amorphous In-Ga-Zn-O (In:Ga:Zn = 4:2:3), Ga atom (bonded to 4 O at 1.84 to 1.88 Å), defect-free quenched configuration #3 / r²SCAN with semicore states (remark: such values missed their lab check; a learned potential made the glass) / NQCC C_Q for Ga-71 19.7 MHz